Computed values

Crystal, Case, Theory, Remark, Initial-state O 1s binding-energy shift (relative to its element's mean in the defect-free film) [eV], Initial-state O 1s binding-energy shift (relative to the same atom without the defect) [eV]
amorphous InGaZnO4 (cooled at 270 K/ps), "O atom (bonded to 1 In, 1 Ga and 1 Zn; 3.56 Å from the defect) at an O vacancy (charge +2; the missing O was bonded to 1 In, 1 Ga and 1 Zn; nearest metals Zn at 2.0 Å, In at 2.3 Å, Ga at 2.5 Å, Zn at 3.1 Å and In at 3.3 Å)", r2SCAN, "not checked against measurements; a learned potential made the glass; without the cell's charged background, about 0.2 eV higher per unit of positive charge; with the core hole its sign may differ", -0.29, -0.03